We ran DD-RSH-CAM on Rh on Si's site in β-Si3N4 (P63/m) and found that its zero phonon line (hole capture at charge -2) is 3.57 eV, its relaxation energy (hole capture at charge -2) is 0.82 eV, its mean phonon energy (hole capture at charge -2) is 101 meV, its lower bound on the Huang Rhys factor (hole capture at charge -2) is 8.1, its classical barrier to nonradiative capture (hole capture at charge -2) is 2.29 eV and its emission peak if radiative (hole capture at charge -2) is 2.75 eV.
We ran DD-RSH-CAM on magnesium replacing molybdenum in 3R-molybdenum(IV) sulfide (remark: a lower state may be missing) and found that its zero phonon line (hole capture at charge -2) is 0.74 eV, its relaxation energy (hole capture at charge -2) is 0.01 eV, its emission peak if radiative (hole capture at charge -2) is 0.72 eV and its emission width at 300 K (hole capture at charge -2) is 0.07 eV.